{"formula": "the gas-phase dissociative ionization e⁻ + COCl2 → ClCO + Cl⁺ + 2 e⁻", "xc": "B2GP-PLYP-D3(BJ)//ωB97X-D3(BJ)", "remark": "not checked against measurements", "0 K thermochemical threshold energy [eV]": 16.06}
{"formula": "gas-phase dissociative ionization e⁻ + MeSO3H → CH3SO3 + H⁺ + 2 e⁻", "case": "parent molecule: methanesulfonic acid", "xc": "PBE0-D3(BJ)//ωB97X-D3(BJ)", "remark": "not checked against measurements", "0 K thermochemical threshold energy [eV]": 17.99}